DFT results

* AuAlSSe in Pm: r²SCAN+D3(BJ) energy of formation -0.45 eV per atom
* ordered Ga0.5Al0.5As in Pmc21: r2SCAN energy of formation -0.53 eV per atom
* Cs2RbK3TeS2Se3 in P1: PBEsol energy of formation -0.91 eV per atom
* TaW4 in R-3m: r²SCAN+rVV10 (remark: doubtful: it includes the strain energy of another functional's geometry) energy of formation -0.07 eV per atom
* Ta2NbWC3 in R3m: HSE06 (remark: doubtful: it includes the strain energy of another functional's geometry) energy of formation -0.51 eV per atom
* TaNb3BC3 in Cm: r2SCAN energy of formation -0.23 eV per atom
* MgIrSb in F-43m: r2SCAN energy of formation -0.45 eV per atom
* Na2Cu2SnTe4 in C2/m: LDA (remark: doubtful: it includes the strain energy of another functional's geometry) energy of formation -0.37 eV per atom